compound & symmetry & system & method & QTAIM atomic charge of Ga in the ground state [e] & defect-induced change in the Bader charge on gallium [e] \\
\hline
zinc-blende GaAs & F-43m & Te on As's site next to interstitial H, charge 0, atom: Ga with 1 H at 1.62 Å and 3 As at 2.43 Å, 1.6 Å from the defect & r2SCAN & 0.74 & 0.07 \\